r2SCAN+rVV10 predicts that C17H16N2 in No. 2 has a mean atomic volume of 9.1 Å³ per atom.

r²SCAN predicts that CrPd2Au in No. 123 has a mean atomic volume of 15.5 Å³ per atom.

r2SCAN+rVV10 predicts that C8H32Mg2N2O24 in P-1 has a mean atomic volume of 8.6 Å³ per atom.

r²SCAN predicts that Y4Fe3B6 in C2/m has a mean atomic volume of 13.9 Å³ per atom.

r2SCAN+U predicts that Sr12Mn6O23 in P-1 has a mean atomic volume of 13.3 Å³ per atom.

r²SCAN gives YRhC2 in No. 38 a mean atomic volume of 13.3 Å³ per atom.

r²SCAN predicts that MgIrGa4 in No. 12 has a mean atomic volume of 17.0 Å³ per atom.

r²SCAN gives Na2ReO3 in No. 193 a mean atomic volume of 13.5 Å³ per atom.